Calculated properties

DFT-HSE06 run on GaAg₂Ca₄ in No. 166, (10-11) facet, 13.1 Å thick (remark: doubtful: it includes the strain energy of another functional's geometry) finished: surface energy = 0.6 J/m²
optB88-vdW run on SnSr₂S₃ in No. 15, (001) facet, 7.9 Å thick (remark: doubtful: it includes the strain energy of another functional's geometry) finished: surface energy = 0.6 J/m²
DFT-HSE06 run on Ni₃Ti₂ in No. 63, (001) facet, 8.5 Å thick (remark: doubtful: it includes the strain energy of another functional's geometry) finished: surface energy = 2.0 J/m²
DFT-r2SCAN run on AlRu₃Sc₂ in No. 65, (100) facet, 4.3 Å thick finished: surface energy = 2.1 J/m²
r²SCAN+D3(BJ)-ATM run on ScY₂Mg in No. 99, (110) facet, 12.4 Å thick finished: surface energy = 1.1 J/m²
DFT-PBEsol run on MgLaY in I4mm, (100) surface, 3.7 Å film finished: surface energy = 1.0 J/m²
DFT-r2SCAN run on BaAl2S4 in P4/nbm, (100) surface, 15.3 Å film finished: surface energy = 0.3 J/m²
MACE-MPA-0 (machine-learned potential) run on Al2BiSbO8 in Cmmm, (010) surface, 9.8 Å film finished: surface energy = 0.5 J/m²
DFT-HSE06 run on BaMgAuZn in R3m, (11-20) surface, 4.7 Å film (remark: doubtful: it includes the strain energy of another functional's geometry) finished: surface energy = 0.6 J/m²
vdW-DF2 run on hcp elemental tin, (11-20) facet, 6.7 Å thick (remark: doubtful: it includes the strain energy of another functional's geometry) finished: surface energy = 0.2 J/m²; vs measured: Sn (I41/amd): mean surface energy = 0.673 J/m² (at melting point, in vacuum, zero creep)
DFT-r2SCAN run on Mg13Mn in C2/m, (010) surface, 8.7 Å film (remark: not the ground state) finished: surface energy = 0.8 J/m²
DFT-HSE06 run on WNb₁₁ in No. 71, (001) facet, 14.7 Å thick (remark: doubtful: it includes the strain energy of another functional's geometry) finished: surface energy = 2.4 J/m²
DFT-r2SCAN run on Co₅Ir₂ in No. 12, (001) facet, 16.8 Å thick finished: surface energy = 2.5 J/m²
DFT-PBEsol run on mercury(II) selenide in No. 31, (100) facet, 15.8 Å thick finished: surface energy = 0.0 J/m²
optB86b-vdW run on NiRu₄ in No. 71, (010) facet, 3.7 Å thick (remark: doubtful: it includes the strain energy of another functional's geometry) finished: surface energy = 3.2 J/m²
BEEF-vdW run on VCsCl₆ in No. 216, (110) facet, 7.1 Å thick (remark: doubtful: it includes the strain energy of another functional's geometry) finished: surface energy = 0.1 J/m²